Compound; Symmetry; System; Method; Density of states within about 0.4 eV of the Fermi level [states/eV per atom]; Spin polarisation near the Fermi level [%]; Largest spin moment on one atom [μB]
Pt2NiAgCo8; P2/m; -1% uniaxial strain along [010]; HISS; 0.217; -28.57; 2.370